amorphous In-Ga-Zn-O (In:Ga:Zn = 1:3:2), O atom (bonded to 2 Ga and 1 Zn; 3.01 Å from the defect) at an O vacancy holding two H (charge +2; as one H on metal and a hydroxyl; the missing O was bonded to 2 In, 1 Ga and 1 Zn; nearest metals Ga at 1.7 Å, In at 2.2 Å, Zn at 2.6 Å, In at 2.7 Å and Ga at 3.7 Å) by LAK on r2SCAN geometries (remark: such values missed their lab check; a learned potential made the glass; the sign means little, as η is near 1) → C_Q(¹⁷O) -4.55 MHz
InGaZnO4 quenched into the amorphous state at 270 K ps⁻¹, O atom (bonded to 2 Ga and 1 Zn; 3.04 Å from the defect) at an O vacancy holding one H (charge -1; as H on metal; the missing O was bonded to 2 In and 2 Ga; nearest metals Ga at 1.8 Å, Ga at 2.3 Å, In at 2.5 Å, Zn at 3.4 Å and In at 3.5 Å) by LAK on r2SCAN geometries (remark: such values missed their lab check; a learned potential made the glass; the structure isn't a minimum in HSE06; it may ionize in a larger cell; metals trap two of the electrons, and in HSE06 such forms are almost never as stable as charge +1; includes a lasting rearrangement of the glass) → C_Q(¹⁷O) 4.80 MHz
amorphous In-Ga-Zn-O (In:Ga:Zn = 2:1:1), O atom (bonded to 2 In and 1 Ga; 3.15 Å from the defect) at an O vacancy holding one H (charge -1; as H on metal; the missing O was bonded to 3 In and 1 Zn; nearest metals Zn at 1.9 Å, In at 2.2 Å, In at 2.2 Å, In at 2.8 Å and Zn at 3.5 Å) by r2SCAN (remark: such values missed their lab check; a learned potential made the glass; it may ionize in a larger cell; metals trap two of the electrons, and in HSE06 such forms are almost never as stable as charge +1) → C_Q(¹⁷O) 5.03 MHz, asymmetry η_Q of the quadrupole coupling tensor 0.34
amorphous In-Ga-Zn-O (In:Ga:Zn = 2:1:2), O atom (bonded to 2 Ga and 1 Zn at 1.79 to 1.98 Å), quenched sample no. 3, free of defects by r2SCAN with semicore states (remark: such values missed their lab check; a learned potential made the glass) → C_Q(¹⁷O) 2.75 MHz